{"formula": "hydroxylated α-cristobalite SiO2(101) (single silanols, 4.9 OH/nm²)", "case": "band of the bend of OH bonded to In and Si (one mode per cell) at the reacting site before the step In-O-H* + HfCl4 → In-O-HfCl3* + HCl (earlier: InMe3 binds at O-H and loses Me as CH4, then H2O replaces the grafted group's Me with OH, releasing CH4 (twice)), cell covering 1.6 square nanometres", "xc": "r²SCAN+rVV10", "remark": "not checked against measurements", "IR intensity per cell from the dynamic dipole normal to the surface [km/mol]": 140}